PBEsol run on low-cristobalite SiO2(101) (single-silanol coverage: 4.9 nm⁻²), band of the Si-O stretch of O bonded to Mo and Si (mixed with the Mo-O stretch of O bonded to Mo and Si; one mode per cell) at the reacting site before the step O-MoOCl3* + H2S → O-MoOCl2(SH)* + HCl (earlier: MoOCl4 binds at O-H and loses Cl as HCl), simulation cell of 1.6 nm² (remark: not checked against measurements; rough, from few k-points) finished: per-cell infrared absorption intensity summed over x and y in the surface plane = 140 km/mol